DFT results

CsKPdICl3 in Pm by SevenNet-l3i5 (machine-learned potential) → formation energy per atom -1.35 eV per atom